Simulation summary

| formula | space group | method | AMSET input high-frequency relative permittivity |
|---|---|---|---|
| monoclinic Ga$_2$SeTe$_2$ | #9 | perturbation theory (r²SCAN) | 8.4 |